Calculated properties

With G0W0+BSE, we obtain for MgAl2GeO6 in P-3m1 (-1.6% biaxial strain parallel to (0001)) a RI at 589 nm (incl. excitons) of 1.687.
With PBEsol, we obtain for Ba3TaSe6 in C2/m an average DOS within approximately ±0.2 eV of the Fermi level of 0.353 states/eV per atom.
With HSE06+D3, we obtain for bismuth oxide fluoride in R-3m (+1.5% shear deformation between [1-100] and [0001]) a calculated E_gap of 4.3 eV. Measurements on unstrained BiOF (P4/nmm) find a band gap of 3.4 eV.
With PBEsol, we obtain for BaPtZn3 in Pm-3m a polycrystalline Poisson's ratio ν (Hill average) of 0.339.
Calculations on SnSi5Ge6 in C222 with PBEsol yield a formation energy per atom of 0.0 eV atom⁻¹.
With r²SCAN+rVV10, we obtain for Ta3VRh2 in Fmm2 a volume per atom of 16 A^3/atom.
Calculations on NiGe2P3 in Cm with PET-OMat-S (machine-learned potential) yield a volume per atom of 19 A^3/atom.
With PBEsol, we obtain for FeSc2Si2 in P4/mbm a ρ_calc of 4.278 g/cc, an average distance from each atom to its closest neighbor of 2.497 angstrom, a cell parameter a of 6.214 angstrom, a lattice parameter c of 4.059 angstrom and an average nearest-neighbor distance at the 15-coordinate Sc site of 2.986 angstrom.
Calculations on CoRhCl6 in R-3 with r²SCAN yield a cell parameter a of 5.939 angstrom, a lattice parameter c of 15.90 angstrom, a ρ_calc of 3.840 g/cc, an average distance from each atom to its closest neighbor of 2.345 angstrom, a shortest Co–neighbor distance in the first coordination shell of 2.392 angstrom and a largest Co–ligand distance in the first coordination shell of 2.392 angstrom.
Calculations on WAlO4 in Cmmm (+0.75% uniaxial strain along [010]) with PET-OMAD-S (machine-learned potential) yield a strain energy of 0.734 meV/atom and a uniaxial stress (+ tensile, − compressive) of 2.959 GPa.
With SG4, we obtain for TiRu2RhAl2 in P4mm an average DOS within approximately ±0.2 eV of the Fermi level of 0.344 states/eV per atom.
Calculations on V2CrMn in P4/mmm with LDA yield a C13 of 149.0 GPa, a C33 of 522.2 GPa, a C44 of 79.77 GPa, a polycrystalline Poisson's ratio ν (Hill average) of 0.319, an aggregate compressional wave velocity VP of 7.445 km s⁻¹ and a transverse sound velocity vt of the polycrystalline aggregate of 3.838 km s⁻¹.